P–Ga pair (neutral atoms, isolated), lowest-lying state found, unrestricted orbitals; scalar-relativistic r2SCAN; ⟨S²⟩ at 0.2 Å: 2.00; ⟨S²⟩ at 0.25 Å: 2.01; ⟨S²⟩ at 0.3 Å: 2.01; ⟨S²⟩ at 0.35 Å: 2.01; ⟨S²⟩ at 0.4 Å: 2.01; ⟨S²⟩ at 0.45 Å: 0.00
F–Ta pair (neutral atoms, isolated), lowest-lying state found, unrestricted orbitals; scalar-relativistic r2SCAN; ⟨S²⟩ at 1.1 Å: 1.01; ⟨S²⟩ at 1.2 Å: 1.01; ⟨S²⟩ at 1.3 Å: 1.01; ⟨S²⟩ at 1.4 Å: 1.01; ⟨S²⟩ at 1.5 Å: 1.01
an isolated pair of neutral Br and Sn atoms, lowest electronic state found, spin-unrestricted; scalar-relativistic r2SCAN; ⟨S²⟩ at 2.2 Å: 0.76
Cu–Se pair (neutral atoms, isolated), lowest-lying state found, unrestricted orbitals; scalar-relativistic r2SCAN; ⟨S²⟩ at 1.2 Å: 0.75; ⟨S²⟩ at 1.3 Å: 0.75; ⟨S²⟩ at 1.4 Å: 0.75; ⟨S²⟩ at 1.5 Å: 0.75; ⟨S²⟩ at 1.6 Å: 0.75; ⟨S²⟩ at 1.8 Å: 0.76
Na–Os pair (neutral atoms, isolated), lowest-lying state found, unrestricted orbitals; scalar-relativistic r2SCAN; ⟨S²⟩ at 1.2 Å: 0.76; ⟨S²⟩ at 1.3 Å: 0.76; ⟨S²⟩ at 1.4 Å: 0.77; ⟨S²⟩ at 1.5 Å: 0.78; ⟨S²⟩ at 1.6 Å: 0.81; ⟨S²⟩ at 1.8 Å: 3.83
Ar–Re pair (neutral atoms, isolated), lowest-lying state found, unrestricted orbitals; scalar-relativistic r2SCAN; ⟨S²⟩ at 1.3 Å: 3.77; ⟨S²⟩ at 1.4 Å: 3.77; ⟨S²⟩ at 1.5 Å: 3.78; ⟨S²⟩ at 1.6 Å: 3.78; ⟨S²⟩ at 1.8 Å: 3.79; ⟨S²⟩ at 2 Å: 8.78
Al–Tc pair (neutral atoms, isolated), lowest-lying state found, unrestricted orbitals; scalar-relativistic r2SCAN; ⟨S²⟩ at 1.8 Å: 6.07; ⟨S²⟩ at 2 Å: 6.14; ⟨S²⟩ at 2.2 Å: 6.26
Mg–La pair (neutral atoms, isolated), lowest-lying state found, unrestricted orbitals; scalar-relativistic r2SCAN; ⟨S²⟩ at 1.2 Å: 8.75; ⟨S²⟩ at 1.3 Å: 3.86; ⟨S²⟩ at 1.4 Å: 3.88; ⟨S²⟩ at 1.5 Å: 3.90; ⟨S²⟩ at 1.6 Å: 3.92; ⟨S²⟩ at 1.8 Å: 0.85
an isolated pair of neutral Ag and La atoms, lowest electronic state found, spin-unrestricted; scalar-relativistic r2SCAN; ⟨S²⟩ at 0.8 Å: 6.01; ⟨S²⟩ at 0.9 Å: 2.02; ⟨S²⟩ at 1 Å: 2.02; ⟨S²⟩ at 1.1 Å: 2.03; ⟨S²⟩ at 1.2 Å: 2.03; ⟨S²⟩ at 1.3 Å: 2.03
Fe–Br pair (neutral atoms, isolated), lowest-lying state found, unrestricted orbitals; scalar-relativistic r2SCAN; ⟨S²⟩ at 2 Å: 3.87
K–Xe pair (neutral atoms, isolated), lowest-lying state found, unrestricted orbitals; scalar-relativistic r2SCAN; ⟨S²⟩ at 0.25 Å: 0.81; ⟨S²⟩ at 0.3 Å: 3.76; ⟨S²⟩ at 0.35 Å: 0.76; ⟨S²⟩ at 0.4 Å: 0.75; ⟨S²⟩ at 0.45 Å: 0.76; ⟨S²⟩ at 0.5 Å: 0.76
He–Sr pair (neutral atoms, isolated), lowest-lying state found, unrestricted orbitals; scalar-relativistic r2SCAN; ⟨S²⟩ at 1.3 Å: 0.00; ⟨S²⟩ at 1.4 Å: 0.00; ⟨S²⟩ at 1.5 Å: 0.00; ⟨S²⟩ at 1.6 Å: 0.00; ⟨S²⟩ at 1.8 Å: 0.00; ⟨S²⟩ at 2 Å: 0.00
an isolated pair of neutral Ne and Ag atoms, lowest electronic state found, spin-unrestricted; scalar-relativistic r2SCAN; ⟨S²⟩ at 1.8 Å: 0.75; ⟨S²⟩ at 2 Å: 0.75; ⟨S²⟩ at 2.2 Å: 0.75; ⟨S²⟩ at 2.4 Å: 0.75; ⟨S²⟩ at 2.6 Å: 0.75; ⟨S²⟩ at 2.8 Å: 0.75
S–Pb pair (neutral atoms, isolated), lowest-lying state found, unrestricted orbitals; scalar-relativistic r2SCAN; ⟨S²⟩ at 1.3 Å: 0.00; ⟨S²⟩ at 1.4 Å: 0.00; ⟨S²⟩ at 1.5 Å: 0.00; ⟨S²⟩ at 1.6 Å: 0.00; ⟨S²⟩ at 1.8 Å: 0.00; ⟨S²⟩ at 2 Å: 0.00
Ca–Sc pair (neutral atoms, isolated), lowest-lying state found, unrestricted orbitals; scalar-relativistic r2SCAN; ⟨S²⟩ at 0.2 Å: 0.79; ⟨S²⟩ at 0.25 Å: 3.75; ⟨S²⟩ at 0.3 Å: 3.75; ⟨S²⟩ at 0.35 Å: 3.75; ⟨S²⟩ at 0.4 Å: 0.76; ⟨S²⟩ at 0.45 Å: 0.76
an isolated pair of neutral P and Ir atoms, lowest electronic state found, spin-unrestricted; scalar-relativistic r2SCAN; ⟨S²⟩ at 0.6 Å: 2.01; ⟨S²⟩ at 0.7 Å: 2.01; ⟨S²⟩ at 0.8 Å: 2.01; ⟨S²⟩ at 0.9 Å: 2.02; ⟨S²⟩ at 1 Å: 2.01; ⟨S²⟩ at 1.1 Å: 2.01